Computed values

Formula	Space group	Functional	Total magnetic moment per atom [Bohr magnetons per atom]
PdTe2	Pnma	PBEsol	0.00
SrGeAs2	I-42d	HSE06+D3	0.00